{"formula": "Bi2Se2S", "sg": "#160", "xc": "r2SCAN and r2SCAN+rVV10", "max. EO coefficient r_ij [pm/V]": 3.97, "largest EO figure of merit n³r [pm/V]": 134, "maximum electro-optic figure of merit n³r/ε (ε along the field) [pm/V]": 9.70}
{"formula": "magnesium tin nitride", "sg": "#33", "xc": "DFT-r2SCAN", "max. EO coefficient r_ij [pm/V]": 2.06, "largest EO figure of merit n³r [pm/V]": 27.7, "maximum electro-optic figure of merit n³r/ε (ε along the field) [pm/V]": 2.66}
{"formula": "CuAu-I GaAlAs2", "xc": "DFT-r2SCAN", "max. EO coefficient r_ij [pm/V]": 1.91, "largest EO figure of merit n³r [pm/V]": 58.0, "maximum electro-optic figure of merit n³r/ε (ε along the field) [pm/V]": 4.94}
{"formula": "NaSiBO4", "sg": "#173", "xc": "DFT-r2SCAN", "max. EO coefficient r_ij [pm/V]": 0.37, "largest EO figure of merit n³r [pm/V]": 1.50, "maximum electro-optic figure of merit n³r/ε (ε along the field) [pm/V]": 0.23}
{"formula": "MgBeSn2As4", "sg": "I-4", "xc": "r2SCAN and r2SCAN+rVV10", "max. EO coefficient r_ij [pm/V]": 2.36, "largest EO figure of merit n³r [pm/V]": 85.8, "maximum electro-optic figure of merit n³r/ε (ε along the field) [pm/V]": 6.53}
{"formula": "Ag2MgSiTe4", "sg": "#121", "xc": "r2SCAN and r2SCAN+rVV10", "max. EO coefficient r_ij [pm/V]": 5.77, "largest EO figure of merit n³r [pm/V]": 130, "maximum electro-optic figure of merit n³r/ε (ε along the field) [pm/V]": 13.2}
{"formula": "Cu4TiTe4", "sg": "I-42m", "xc": "DFT-r2SCAN", "max. EO coefficient r_ij [pm/V]": 4.04, "largest EO figure of merit n³r [pm/V]": 164, "maximum electro-optic figure of merit n³r/ε (ε along the field) [pm/V]": 13.0}
{"formula": "TaMnFeGe", "sg": "F-43m", "xc": "DFT-r2SCAN", "max. EO coefficient r_ij [pm/V]": 0.16, "largest EO figure of merit n³r [pm/V]": 23.2, "maximum electro-optic figure of merit n³r/ε (ε along the field) [pm/V]": 0.38, "optical index n": 5.278}
{"formula": "zincite (zinc oxide)", "xc": "DFT-r2SCAN", "max. EO coefficient r_ij [pm/V]": 4.06, "largest EO figure of merit n³r [pm/V]": 37.7, "maximum electro-optic figure of merit n³r/ε (ε along the field) [pm/V]": 3.89}
{"formula": "gamma-calcium sulfate", "sg": "#181", "xc": "DFT-r2SCAN", "max. EO coefficient r_ij [pm/V]": 0.14, "largest EO figure of merit n³r [pm/V]": 0.50, "maximum electro-optic figure of merit n³r/ε (ε along the field) [pm/V]": 0.10}
{"formula": "La2Al2GeS8", "sg": "#36", "xc": "DFT-r2SCAN", "max. EO coefficient r_ij [pm/V]": 1.50, "largest EO figure of merit n³r [pm/V]": 20.6, "maximum electro-optic figure of merit n³r/ε (ε along the field) [pm/V]": 1.54}
{"formula": "Ti2NiRuSb2", "sg": "#122", "xc": "DFT-r2SCAN", "max. EO coefficient r_ij [pm/V]": 1.38, "largest EO figure of merit n³r [pm/V]": 121, "maximum electro-optic figure of merit n³r/ε (ε along the field) [pm/V]": 4.11}
{"formula": "Pb5Zr4TiO15", "sg": "Cm", "xc": "DFT-r2SCAN", "max. EO coefficient r_ij [pm/V]": 11.8, "largest EO figure of merit n³r [pm/V]": 148, "maximum electro-optic figure of merit n³r/ε (ε along the field) [pm/V]": 5.78}
{"formula": "Be4TeO7", "sg": "#216", "xc": "DFT-r2SCAN", "max. EO coefficient r_ij [pm/V]": 0.69, "largest EO figure of merit n³r [pm/V]": 3.85, "maximum electro-optic figure of merit n³r/ε (ε along the field) [pm/V]": 0.54, "optical index n": 1.77}
{"formula": "In2AlN3", "sg": "Cmc21", "xc": "DFT-r2SCAN", "max. EO coefficient r_ij [pm/V]": 2.01, "largest EO figure of merit n³r [pm/V]": 30.7, "maximum electro-optic figure of merit n³r/ε (ε along the field) [pm/V]": 2.54}
{"formula": "Al5As3S3", "sg": "#25", "xc": "DFT-r2SCAN", "max. EO coefficient r_ij [pm/V]": 1.28, "largest EO figure of merit n³r [pm/V]": 19.7, "maximum electro-optic figure of merit n³r/ε (ε along the field) [pm/V]": 2.15}
{"formula": "Cu2MoS4", "sg": "P-42m", "xc": "r2SCAN and r2SCAN+rVV10", "max. EO coefficient r_ij [pm/V]": 1.27, "largest EO figure of merit n³r [pm/V]": 18.7, "maximum electro-optic figure of merit n³r/ε (ε along the field) [pm/V]": 2.72}
{"formula": "Hf3SiO8", "sg": "#121", "xc": "DFT-r2SCAN", "max. EO coefficient r_ij [pm/V]": 1.94, "largest EO figure of merit n³r [pm/V]": 17.5, "maximum electro-optic figure of merit n³r/ε (ε along the field) [pm/V]": 0.89}
{"formula": "CdZnTe2", "sg": "P3m1", "xc": "r2SCAN and r2SCAN+rVV10", "max. EO coefficient r_ij [pm/V]": 5.74, "largest EO figure of merit n³r [pm/V]": 123, "maximum electro-optic figure of merit n³r/ε (ε along the field) [pm/V]": 11.7}
{"formula": "Pr3WO6(BO3)", "sg": "#173", "xc": "DFT-r2SCAN", "max. EO coefficient r_ij [pm/V]": 2.35, "largest EO figure of merit n³r [pm/V]": 20.2, "maximum electro-optic figure of merit n³r/ε (ε along the field) [pm/V]": 1.21}
{"formula": "Ga5O7(OH)", "sg": "#186", "xc": "DFT-r2SCAN", "max. EO coefficient r_ij [pm/V]": 0.73, "largest EO figure of merit n³r [pm/V]": 5.11, "maximum electro-optic figure of merit n³r/ε (ε along the field) [pm/V]": 0.41}
{"formula": "Ca4BiAsO", "sg": "#107", "xc": "DFT-r2SCAN", "max. EO coefficient r_ij [pm/V]": 1.58, "largest EO figure of merit n³r [pm/V]": 34.8, "maximum electro-optic figure of merit n³r/ε (ε along the field) [pm/V]": 2.36}
{"formula": "ZnIn2Se3S", "sg": "#1", "xc": "r2SCAN and r2SCAN+rVV10", "max. EO coefficient r_ij [pm/V]": 4.64, "largest EO figure of merit n³r [pm/V]": 79.1, "maximum electro-optic figure of merit n³r/ε (ε along the field) [pm/V]": 7.91}
{"formula": "ferroelectric sodium nitrite", "xc": "DFT-r2SCAN", "max. EO coefficient r_ij [pm/V]": 3.08, "largest EO figure of merit n³r [pm/V]": 11.5, "maximum electro-optic figure of merit n³r/ε (ε along the field) [pm/V]": 2.77}